| compound | space group | case | method | result |
|---|---|---|---|---|
| La2InSbO7 | Imma | at 600 K | r²SCAN | lattice contribution to the thermal conductivity parallel to a 2.2 W/(m·K); LTC along the b-axis 2.9 W/(m·K); lattice thermal conductivity along the c axis 2.3 W/(m·K) |
| orthorhombic holmium aluminate | Pnma | calculated at 300 K | r²SCAN | lattice heat conductivity 11 W/(m·K); isotopically pure lattice thermal conductivity 11 W/(m·K); lattice thermal conductivity of a polycrystal with 100 nm grains 6.3 W/(m·K); lattice contribution to the thermal diffusivity 3.8 mm²/s; CV 2.98 MJ/(m³ K); mode-heat-capacity-weighted average anharmonic linewidth as a percentage of frequency 1.5 |